Computed values

Q: What does r2SCAN+rVV10 give for a surface Hf atom (bonded to 4 O and 2 F, and to Cl of the adsorbate; 1.1 Å below the adsorbate-free surface's top heavy atom) beside intact adsorbed HfCl4 on F-terminated monoclinic HfO<sub>2</sub>(001) (7.6 bridging F/nm²) (coverage 0.95 × 10¹⁴ cm⁻²) (remark: one of several forms of this termination; the surface is metastable, as it has a lower form)?
A: The shortest Hf–O bond length is 1.99 Å, the maximum Hf–O bond length is 2.23 Å, the shortest Hf–F bond length is 2.08 Å, the maximum Hf–F bond length is 2.17 Å and the d(Hf–Cl_ads) is 2.62 Å.